Simulation summary

1. PtNi2Sn (#225): SevenNet-l3i5 (machine-learned potential) stiffness matrix element C11 152.4 GPa, stiffness matrix element C12 182.0 GPa, stiffness matrix element C44 56.21 GPa